When the reaction SiH2Cl* + H* → SiH2* + HCl(g) (elimination from an adsorbed fragment; the group's Cl leaves with the other site's H) at neighbouring atoms of two dimers in one row (Ge-SiH2Cl and Ge-H) on otherwise H-covered Ge(001)-2×1 (2.56 nm² cell) is calculated with r²SCAN+rVV10 (remark: not checked against measurements), the reaction barrier referenced to the starting point of the path is 2.66 eV.
We ran scalar-relativistic Hartree-Fock on the sodium–gallium neutral-atom pair in isolation (lowest potential curve found, separated-atom asymptote set to zero) (remark: not checked against measurements) and found that its E$_{int}$ at R = 1 Å is 55.77 eV, its E$_{int}$ at R = 1.1 Å is 35.71 eV, its E$_{int}$ at R = 1.2 Å is 23.79 eV, its E$_{int}$ at R = 1.3 Å is 16.46 eV, its E$_{int}$ at R = 1.4 Å is 11.76 eV and its E$_{int}$ at R = 1.5 Å is 8.605 eV.
We ran CCSD(T)//ωB97X-D3(BJ) on the gas-phase dissociation NiMe2 → NiMe + CH3 (remark: not checked against measurements; a ground state's spin is unsure) and found that its bond dissociation energy D_0 is 1.83 eV.
We ran binary-encounter-Bethe (BEB) theory on Hartree-Fock orbitals with an ωB97M-V threshold on gaseous SnMe(CF3) (name: methyl(trifluoromethyl)tin) (remark: not checked against measurements) and found that its peak electron-impact TICS is 10.7 Å² and its peak position of the electron-impact ionization cross section is 85 eV.
When one H2O molecule in densified non-crystalline SiO$_{2}$ (at the migration bottleneck of one glass model, inside a ring with 10 Si and 10 O members, centred 2.01 Å from the nearest atom before gas insertion, tightest contact 1.87 Å from guest H to host O) is calculated with r²SCAN+rVV10 (remark: the glass is a bond-switching model; a lower path may be missing), the diffusion jump length λ is 2.0 angstrom, the largest shift in position of a glass atom from before to after the hop is 0.5 angstrom, the migration energy E$_{m}$ for that individual jump from its shallower side, computed with coarser settings is 0.16 eV and the saddle-point energy of that single hop relative to its lower-energy endpoint (lower-precision settings) is 0.22 eV.
We ran PBEsol (partly with r²SCAN force constants) + T-matrix and Boltzmann transport on Ba on C's site in 3C-SiC in F-43m (charge +4, no free-carrier scattering, 1e20 defects/cm³) (remark: the same calculation in r2SCAN missed its lab check on dopants that give free carriers; the defect's scattering is probably a little low; from a small supercell, whose images affect the defect strongly) and found that its lattice thermal conductivity reduction at room temperature is 72 % and its increase in thermal resistivity at room temperature is 5.2 m K/kW.
We ran optB88-vdW//rev-vdW-DF2 on the fragmentation of adsorbed SiHCH$_{3}$ into CH$_{3}$ and SiH adspecies on Si-terminated TaSi$_{2}$(10$\bar{1}$2) (remark: not checked against measurements; the surface itself rearranges) and found that its ΔE$_{rxn}$ (species adsorbed separately) is 0.21 eV.
When the gas-phase dissociative ionization e⁻ + ZnEt(NH2) → ZnEt⁺ + NH2 + 2 e⁻ is calculated with B2GP-PLYP-D3(BJ)//ωB97X-D3(BJ) (remark: not checked against measurements), the 0 K thermochemical limit for the reaction is 10.47 eV.
We ran HSE06 on r²SCAN geometries on an O atom (bonded to 4 Ga at 1.89 to 2.11 Å) in a-GaZnO (Ga:Zn = 5:1) (quenched, defect-free, sample ID 2) (remark: such values missed their lab check; a learned potential made the glass) and found that its ¹⁷O QCC (C_Q) is 2.82 MHz.
When an In atom (bonded to 6 O; 3.86 Å from the defect) at an O vacancy (charge +2; the missing O was bonded to 1 In and 2 Ga; nearest metals Ga at 2.1 Å, In at 2.1 Å, Ga at 2.2 Å, Ga at 2.6 Å and Ga at 3.4 Å) in a-InGaO (In:Ga = 1:2) is calculated with DFT (r2SCAN) (remark: not checked against measurements; a learned potential made the glass; includes a lasting rearrangement of the glass; without the cell's charged background, about 0.2 eV higher per unit of positive charge; with the core hole its sign may differ), the initial-state In 1s core-level binding energy shift relative to the In average in the defect-free film is -0.19 eV and the initial-state indium 1s core-electron binding energy minus that of the same atom without the defect is 0.00 eV.
We ran r²SCAN+rVV10 on the reaction [C4H12NSi]* + Mo(C6H6)2 → [C4H12NSi]Mo(C6H6)* + C6H6 at a full inhibitor layer of bis(dimethylamino)dimethylsilane (bound by SiMe2(NMe2)2 + H* → SiC4H12N* + C2H7N; 1.8 per nm²), less one molecule per cell, on amorphous Al$_{2}$O$_{3}$ with 7.2 OH/nm² (lateral cell area: 1.11 nm²) (remark: not checked against measurements; a structure isn't fully relaxed; an unconfirmed saddle; one patch of a glass that a learned potential made; the slab has a lower form) and found that its transition-state level, with the zero of energy at the separated reactants is 1.97 eV.
When the aqueous oxidation of the Si-H bond of Si(GeH3)2F-H (a cluster model of SiGe) by peracetic acid (3 further explicit waters, etchant at 1 mol/L, multistep oxidation) is calculated with ωB97M-V/SMD//B3LYP-D4 (remark: this method missed its lab check), the gas-phase electronic contribution to ΔG‡ at 25 °C is 67.3 kJ mol⁻¹, the continuum solvation term of the activation Gibbs energy ΔG‡ at 25 °C is -26.0 kJ mol⁻¹, the contribution of the zero-point energy change to the free energy of activation at 25 °C is -2.1 kJ mol⁻¹, the thermal enthalpy contribution to the Gibbs free energy of activation at 25 °C is 1.0 kJ mol⁻¹ and the entropy term (-TΔS) of the free energy barrier at 25 °C is 51.9 kJ mol⁻¹.
When a Ga atom (with a share of the trapped electrons; neighbours O at 1.84, 1.97 and 2.02 Å; nearest metal Zn at 2.58 Å; 1.48 Å from the defect) at an O vacancy holding one H (charge -1; as H on metal; the missing O was bonded to 1 In and 2 Ga; nearest metals Ga at 1.5 Å, Zn at 1.6 Å, Zn at 2.3 Å, Ga at 2.5 Å and Ga at 3.0 Å) in InGaZnO$_{4}$ in the amorphous state is calculated with LAK on r²SCAN geometries (remark: such values missed their lab check; a learned potential made the glass; metals trap two of the electrons, and in HSE06 such forms are almost never as stable as charge +1), the nuclear quadrupole coupling constant C_Q of ⁷¹Ga is -30.9 MHz and the asymmetry parameter of the nuclear quadrupole interaction is 0.53.
When the reaction Ru(cymene)(chd) → C16H21Ru* + H* (by C-H scission; Ru(cymene)(chd) = (1,3-cyclohexadiene)(p-cymene)ruthenium) at a full inhibitor layer of (dimethylamino)trimethylsilane (bound by SiMe3(NMe2) → SiC5H14N* + ½ H2; 1.9 per nm²) on pristine Ru(0001) (lateral cell area: 1.57 nm²) is calculated with optB88-vdW//r²SCAN+rVV10 (remark: not checked against measurements; the inhibitors move aside, over an unknown barrier), the transition-state level, with the zero of energy at the separated reactants is 1.10 eV, the activation barrier relative to the adsorbed state is 1.86 eV, the shift of the transition-state energy by the inhibitor, inhibited less uninhibited surface, each at its best site is 2.84 eV and the reaction energy to the adsorbed products, relative to the separated reactants is 0.83 eV.
When an Ru atom inserted into amorphous Nb$_{2}$O$_{5}$ (q = 0 e, averaged over the simulation cells) is calculated with r²SCAN+rVV10 on r²SCAN geometries (remark: not checked against measurements; a learned potential made the glass), the overall barrier to travel 10 Å from the most stable position is 2.28 eV.
When the gas-phase electron-impact dissociative ionization Ga(O)H + e⁻ → O⁺ + GaH + 2e⁻ is calculated with B2GP-PLYP-D3(BJ)//ωB97X-D3(BJ) (remark: not checked against measurements), the 0 K thermochemical limit for the reaction is 18.10 eV.
When the gas-phase dissociative electron attachment e⁻ + TaMeCl3 → TaCl3 + CH3⁻ is calculated with B2GP-PLYP-D3(BJ)//ωB97X-D3(BJ) (remark: not checked against measurements; a ground state's spin is unsure), the 0 K thermochemical limit for the reaction is 2.89 eV.
We ran DFT (r2SCAN) on fcc Rh(111) with a thin melt-quenched Rh$_{2}$O$_{3}$ overlayer (layer with 45 atoms nm⁻², mean of 2 structures, cell cross-section 100 Å²) (remark: not checked against measurements; a learned potential made the layer) and found that its k∥-conserving fraction of electron reflection is 0.22 and its electron interband reflection coefficient is 0.53.
When an O atom (neighbours Ga at 1.83 Å (which has 4 O), Ga at 1.92 Å (5 O), Ga at 1.99 Å (3 O); 3.23 Å from the defect) at an O vacancy (charge 0; the missing O was bonded to 3 Ga; nearest metals Ga at 1.6 Å, Ga at 1.6 Å, Ga at 3.0 Å, Ga at 3.1 Å and Ga at 3.8 Å) in amorphous Ga2O3 is calculated with LAK on r²SCAN geometries (remark: such values missed their lab check; a learned potential made the glass), the ¹⁷O QCC (C_Q) is 6.05 MHz and the asymmetry parameter of the nuclear quadrupole interaction is 0.08.
We ran PBE0-D3(BJ)//ωB97X-D3(BJ) on the gas-phase dissociative ionization e⁻ + Hf(NMe2)2(OiPr) → Hf(NMe2)2 + OiPr⁺ (rearranged) + 2 e⁻ (remark: not checked against measurements) and found that its 0 K thermochemical limit for the reaction is 10.66 eV.
When a vacancy of Ga next to a vacancy of N in wurtzite GaN in P63mc (charge +2, spin 1, about Cs symmetry, nucleus: Ga with 4 N at 1.93 to 1.95 Å, 1.93 Å from the atom with the most spin, mean of 2 alike) is calculated with hybrid DFT (HSE06) (remark: the isotropic part lacks core polarization), the smallest-magnitude principal value of the ⁶⁹Ga hyperfine tensor is -48.7 MHz, the middle principal value of A(⁶⁹Ga) by magnitude is -49.7 MHz and the ⁶⁹Ga principal hyperfine coupling constant (largest in magnitude) is -50.0 MHz.
We ran ωB97X-D3(BJ) on an intermediate of the gas-phase ligand exchange Ti(CH3CH(CH3)O)4 + AlH3 → TiH(CH3CH(CH3)O)3 + AlH2(CH3CH(CH3)O) (in the singlet state, with the new bonds and those yet to be cleaved) and found that its scissile Ti–O bond distance is 1.97 angstrom, its MBO of the Ti–O bond that breaks in the reaction is 0.47, its scissile Al–H bond distance is 1.65 angstrom, its MBO of the Al–H bond that breaks in the reaction is 0.65, its Ti–H distance (bond formed in the reaction) is 2.08 angstrom and its bond order (Mayer) of the Ti–H bond formed on going from reactants to products is 0.28.
We ran DFT (r2SCAN) on Hg_Zn at the (111) CTB in SeZn in #216 (ortho-twin, in the 0 charge state) (remark: not checked against measurements) and found that its ΔE$_{seg}$ (site adjacent to the fault plane, nearest position, negative = segregation favored) is -0.014 eV and its change in fault energy per 1% of sites, estimated for a dilute random solid solution is 0.0 mJ/m².
We ran CCSD(T)//PBE0-D3(BJ) on the gas-phase reaction ZrEt3 → ZrEt2 + Et (remark: not checked against measurements; a ground state's spin is unsure) and found that its bond dissociation enthalpy at 298 K is 273.5 kJ mol⁻¹.
When one Ni atom on free-standing monolayer 1T-SnS2 with two S vacancies, one in each face and as close as they can be is calculated with RPBE on r²SCAN+rVV10 geometries (remark: not checked against measurements), the out-of-plane migration barrier through the layer from the landing site is 1.49 eV.
We ran ωB97M-V//ωB97X-D3(BJ) on gaseous As(NH2) (name: amidoarsenic) and found that its As 4p AO contribution to the excess-electron MO (optimized anion) is 96 % and its root-mean-square (RMS) radius of the orbital occupied by the extra electron in the geometry-optimized anion is 1.9 angstrom.
When an O atom (bonded to 3 In and 1 Ga at 1.95 to 2.48 Å) in amorphous multicomponent oxide with In, Ga and Zn cations in a mole ratio of 2:2:1 (quenched, defect-free, sample ID 7) is calculated with DFT (r2SCAN) (remark: such values missed their lab check; a learned potential made the glass), the ¹⁷O QCC (C_Q) is 3.45 MHz and the asymmetry parameter of the nuclear quadrupole interaction is 0.53.
When the gas-phase reaction HfCl4 + Si(OSiH3)3 → HfCl3 + SiCl(OSiH3)3 (second reactant: a molecular model of an E′ centre, which is a threefold Si with an unpaired electron; surface modeled: silica) is calculated with PW6B95-D3(BJ)//ωB97X-D3(BJ) (remark: not checked against measurements; the saddle lies below the separated products; another of the model's groups binds in the highest saddle, which may lie too low; strong spin-orbit coupling is left out), the enthalpy of the doublet transition state relative to the separated reactants at 298 K is -35.2 kJ mol⁻¹.
We ran r²SCAN+rVV10 on lone Co atom on a substrate-free pristine 1T-PtSe$_{2}$ single layer (adatom at its binding site) (remark: the spin state depends on the k-mesh) and found that its Hirshfeld moment on Co is 2.10 Bohr magnetons and its N↑ − N↓ is 3 Bohr magnetons.
We ran RPBE + harmonic transition-state theory on rescaled r²SCAN geometries and vibrations on B migration by the interstitial mechanism in Cu in Fm-3m (remark: the same calculation in r2SCAN missed its lab check on diffusivities; most of the impurity would be trapped at vacancies, so a measured diffusivity would be lower) and found that its log10 of the diffusion coefficient in m²/s at 100 °C is -17.1, its log10 of the diffusion coefficient in m²/s at 400 °C is -12.0, its log10 of the diffusion coefficient in m²/s at 800 °C is -9.6, its effective activation energy of diffusivity, −k$_{B}$ d(ln D)/d(1/T), at 400 °C is 0.85 eV and its log10 D$_{0}$ (D$_{0}$ in m²/s, T = 400 °C) is -5.6.
When an antiparallel bilayer of PtS2 on HfS2 midway between AbC AcB and AbC BaC stacking (stacking sequence read from the bottom up, capital letters denote anions, lattice-matched by strain) is calculated with rev-vdW-DF2 (remark: not checked against measurements; sensitive to the choice of valence shells), the total energy minus that of the AbC AcB-stacked structure is 19.98 meV per unit cell and the d$_{int}$ (distance between the layers' facing atomic planes) is 3.057 angstrom.
When the gas-phase reaction AlMe2(OtBu) → AlMe2(OH) + Me2C=CH2 is calculated with ωB97M(2)//PBE0-D3(BJ) (remark: not checked against measurements), the ΔH‡ (298 K), one step is 255.3 kJ mol⁻¹.